La₁₂Cu₁₁Sb₁₆ (P4̄) was studied in r2SCAN, where its net spin moment equals 0.00 Bohr magnetons per atom.
Ge₂SiSe₄Br₄ (P222₁) was studied in r2SCAN+rVV10, where its net spin moment equals 0.00 Bohr magnetons per atom.
Within rev-vdW-DF2, PdSiSe₃ (P42₁2) is found to have a net spin moment of 0.00 Bohr magnetons per atom.
Sc6Hf4C8Te (P2/m) was studied in r2SCAN, where its net spin moment equals 0.00 Bohr magnetons per atom.
Zr33PdAu11C30 (P31m) was studied in r2SCAN, where its net spin moment equals 0.00 Bohr magnetons per atom.
Ba₂Ce₄Ru₁₁ (P3̄m1) was studied in r2SCAN (remark: the magnetic order is undecided), where its net spin moment equals 0.04 Bohr magnetons per atom.
Within r2SCAN, Ti₂Mo₂Ru (I4/mmm) is found to have a net spin moment of 0.00 Bohr magnetons per atom.
Within r2SCAN, ScTi₅N₆ (C2/m) is found to have a net spin moment of 0.00 Bohr magnetons per atom.